1. lanthanum zinc iron oxide La<sub>2</sub>ZnFeO<sub>6</sub> [R-3]: r2SCAN+U mean phonon frequency (La) 117 cm-1, mean phonon frequency (Zn) 209 cm-1, mean phonon frequency (Fe) 296 cm-1, mean phonon frequency (O) 343 cm-1
2. BaSn2 [P-3m1]: DFT (r2SCAN) mean phonon frequency (Ba) 75 cm-1, mean phonon frequency (Sn) 105 cm-1
3. β-magnesium chloride: r2SCAN+rVV10 mean phonon frequency (Mg) 246 cm-1, mean phonon frequency (Cl) 185 cm-1
4. titanium triselenide [P2<sub>1</sub>/m]: r2SCAN+rVV10 mean phonon frequency (Ti) 234 cm-1, mean phonon frequency (Se) 144 cm-1
5. TlCuSeO<sub>5</sub>H [P2<sub>1</sub>/m]: r2SCAN+rVV10 mean phonon frequency (Tl) 46 cm-1, mean phonon frequency (Cu) 198 cm-1, mean phonon frequency (H) 1668 cm-1, mean phonon frequency (Se) 323 cm-1, mean phonon frequency (O) 428 cm-1
6. BaIrTeO6 [P312]: DFT (r2SCAN) mean phonon frequency (Ba) 93 cm-1, mean phonon frequency (Ir) 190 cm-1, mean phonon frequency (Te) 242 cm-1, mean phonon frequency (O) 446 cm-1
7. titanium aluminum carbide Ti<sub>5</sub>Al<sub>2</sub>C<sub>3</sub> [R-3m]: DFT (r2SCAN) mean phonon frequency (Ti) 295 cm-1, mean phonon frequency (Al) 222 cm-1, mean phonon frequency (C) 606 cm-1
8. C<sub>6</sub>H<sub>4</sub>N<sub>10</sub>S<sub>2</sub>Zn [C2/c]: r2SCAN+rVV10 mean phonon frequency (Zn) 184 cm-1, mean phonon frequency (C) 847 cm-1, mean phonon frequency (N) 702 cm-1, mean phonon frequency (H) 1643 cm-1, mean phonon frequency (S) 222 cm-1
9. DyCu4Al8 [I4/mmm]: DFT (r2SCAN) mean phonon frequency (Dy) 111 cm-1, mean phonon frequency (Cu) 153 cm-1, mean phonon frequency (Al) 264 cm-1
10. CsGdTe4 [P4/nbm]: r2SCAN+rVV10 mean phonon frequency (Cs) 55 cm-1, mean phonon frequency (Gd) 98 cm-1, mean phonon frequency (Te) 95 cm-1
11. chromium vanadium sulfide CrVS<sub>4</sub> [P-6m2]: r2SCAN+rVV10 mean phonon frequency (Cr) 276 cm-1, mean phonon frequency (V) 278 cm-1, mean phonon frequency (S) 280 cm-1
12. AuGeS [Pmn2<sub>1</sub>]: DFT (r2SCAN) mean phonon frequency (Au) 90 cm-1, mean phonon frequency (Ge) 169 cm-1, mean phonon frequency (S) 214 cm-1
13. lanthanum copper oxide LaCuO<sub>2</sub> [P6<sub>3</sub>/mmc]: DFT (r2SCAN) mean phonon frequency (La) 129 cm-1, mean phonon frequency (Cu) 163 cm-1, mean phonon frequency (O) 391 cm-1
14. barium hexafluorostannate [R-3]: DFT (r2SCAN) mean phonon frequency (Ba) 92 cm-1, mean phonon frequency (Sn) 220 cm-1, mean phonon frequency (F) 291 cm-1
15. perovskite calcium zirconium sulfide: DFT (r2SCAN) mean phonon frequency (Ca) 155 cm-1, mean phonon frequency (Zr) 155 cm-1, mean phonon frequency (S) 223 cm-1
16. chalcopyrite CdSiSb<sub>2</sub>: r2SCAN+rVV10 mean phonon frequency (Cd) 99 cm-1, mean phonon frequency (Si) 302 cm-1, mean phonon frequency (Sb) 122 cm-1